DFT results

r2SCAN+rVV10 with HSE06 band edges run on cubic CdSe(100)/GaSb(100), lattice match 2 (remark: this method missed its lab check) finished: barrier height for electrons going from GaSb to CdSe = -0.36 eV
r2SCAN+rVV10 with HSE06 band edges run on CuInTe2(110)/InAs(110) (remark: this method missed its lab check) finished: barrier height for electrons going from InAs to CuInTe2 = 0.72 eV
r2SCAN+rVV10 run on ZnSe(110)/GaAs(110) (remark: this method missed its lab check) finished: barrier height for electrons going from GaAs to ZnSe = 0.00 eV; vs experiment: the interface of GaAs with ZnSe: conduction band offset = 0.05 eV (ZnSe's edge is the higher, (100) face, crystalline ZnSe on GaAs(100), photoemission)
hybrid DFT (HSE06) run on BeTe(110)/GaP(110) (remark: this method missed its lab check) finished: barrier height for electrons going from GaP to BeTe = 0.61 eV
hybrid DFT (HSE06) run on AlAs(110)/GaP(110) (remark: this method missed its lab check) finished: barrier height for electrons going from GaP to AlAs = -0.15 eV
hybrid DFT (HSE06) run on GaSb(110)/CuInTe2(110) (remark: this method missed its lab check) finished: barrier height for electrons going from CuInTe2 to GaSb = 0.13 eV
r2SCAN+rVV10 with dielectric-dependent hybrid r2SCAN band edges run on ZnTe(110)/AlSb(110) (remark: this method missed its lab check) finished: barrier height for electrons going from AlSb to ZnTe = 0.15 eV
r2SCAN+rVV10 run on CuAlSe2(110)/CuInS2(110), lattice match 2 (remark: this method missed its lab check) finished: barrier height for electrons going from CuInS2 to CuAlSe2 = 1.19 eV
r2SCAN+rVV10 with dielectric-dependent hybrid r2SCAN band edges run on F-43m AlP(110) on I-42d CuAlSe2(110) (remark: this method missed its lab check) finished: barrier height for electrons going from CuAlSe2 to AlP = -0.46 eV
r2SCAN+rVV10 with dielectric-dependent hybrid r2SCAN band edges run on F-43m BeS(110) on F-43m BAs(110) (remark: this method missed its lab check) finished: barrier height for electrons going from BAs to BeS = 0.04 eV
hybrid DFT (HSE06) run on AlAs(110)/Ge(110) (remark: this method missed its lab check) finished: barrier height for electrons going from Ge to AlAs = 0.08 eV; vs experiment: the interface of Ge with AlAs: conduction band offset = 0.55 eV (AlAs's edge is the higher, 300 K)
r2SCAN+rVV10 with dielectric-dependent hybrid r2SCAN band edges run on CdTe(100)/InSb(100), lattice match 2 (remark: this method missed its lab check) finished: barrier height for electrons going from InSb to CdTe = 0.93 eV
r2SCAN+rVV10 with dielectric-dependent hybrid r2SCAN band edges run on cubic CdS(110)/ZnTe(110) (remark: this method missed its lab check) finished: barrier height for electrons going from ZnTe to CdS = -1.13 eV
r2SCAN+rVV10 with dielectric-dependent hybrid r2SCAN band edges run on GaP(110)/CuGaSe2(110) (remark: this method missed its lab check) finished: barrier height for electrons going from CuGaSe2 to GaP = 0.66 eV
r2SCAN+rVV10 run on GaAs(110)/GaP(110) (remark: this method missed its lab check) finished: barrier height for electrons going from GaP to GaAs = -0.33 eV
r2SCAN+rVV10 with dielectric-dependent hybrid r2SCAN band edges run on F-43m GaAs(110) on F-43m CdS(110) (remark: this method missed its lab check) finished: barrier height for electrons going from CdS to GaAs = 0.35 eV
r2SCAN+rVV10 run on Fm-3m KCl(100) on Fd-3m Si(100) (remark: this method missed its lab check) finished: barrier height for electrons going from Si to KCl = 1.85 eV
r2SCAN+rVV10 with HSE06 band edges run on F-43m AlP(100) on F-43m ZnS(100), fit 2 (remark: this method missed its lab check) finished: barrier height for electrons going from ZnS to AlP = -0.88 eV
r2SCAN+rVV10 with HSE06 band edges run on ZnTe(110)/CuAlTe2(110) (remark: this method missed its lab check) finished: barrier height for electrons going from CuAlTe2 to ZnTe = -0.24 eV
r2SCAN+rVV10 with HSE06 band edges run on I-42d CuGaS2(110) on F-43m BeSe(110) (remark: this method missed its lab check) finished: barrier height for electrons going from BeSe to CuGaS2 = -0.75 eV
r2SCAN+rVV10 with dielectric-dependent hybrid r2SCAN band edges run on cubic CdS(110)/CuInSe2(110) (remark: this method missed its lab check) finished: barrier height for electrons going from CuInSe2 to CdS = 0.40 eV; vs experiment: the interface of CdS with CuInSe2 (chalcopyrite): conduction band offset = 0.7 eV (in size, single crystal, (011) face, 298 K, CdS deposited at room temperature, non-reactive interface, photoelectron spectroscopy)
r2SCAN+rVV10 with dielectric-dependent hybrid r2SCAN band edges run on InAs(100)/GaSb(100), lattice match 2 (remark: this method missed its lab check) finished: barrier height for electrons going from GaSb to InAs = -0.86 eV; vs experiment: the interface of GaSb with InAs: conduction band offset = 0.88 eV (in size)
hybrid DFT (HSE06) run on cubic CdS(110)/cubic CdSe(110) (remark: this method missed its lab check) finished: barrier height for electrons going from CdSe to CdS = 0.11 eV
hybrid DFT (HSE06) run on BeTe(110)/cubic ZnS(110) (remark: this method missed its lab check) finished: barrier height for electrons going from ZnS to BeTe = 0.78 eV